First-principles data

| Formula | System | Theory | Remark | Molecular adsorption energy (negative if bound) [eV] |
|---|---|---|---|---|
| amorphous SiO₂ surface bearing 4.1 OH groups per nm² | hydridodimethylaluminium adsorbed, 1.45 nm² of surface per supercell | HSE06-D3(BJ)//r2SCAN+rVV10 | not checked against measurements; one patch of a glass that a learned potential made; the slab has a lower form | -1.37 |
| monoclinic HfO₂(1̄11) hydroxylated to 2.3 OH/nm² at terminal sites and 2.3 OH/nm² at bridging sites | (cyclopentadienyl)tris(dimethylamido)hafnium adsorbed, 1.31 nm² of surface per supercell | r2SCAN+rVV10 | not checked against measurements | -1.50 |
| pristine (100) surface of TiN | hydridodimethylaluminium adsorbed on a full inhibitor layer of butanethiol (bound by BuSH → C4H9S* + ½ H2; 5.6 per nm²), less one molecule per cell,, 1.78 nm² of surface per supercell | r2SCAN+rVV10 | not checked against measurements; the reference layer relaxed to a lower form | -1.16 |
| bare Mo(110) | tricarbonyl(cycloheptatriene)molybdenum adsorbed on a full inhibitor layer of acetic acid (bound by AcOH → C2H3O* + O* + ½ H2; 3.9 per nm²), less one molecule per cell,, 1.54 nm² cell | optB88-vdW//r2SCAN+rVV10 | not checked against measurements | -1.48 |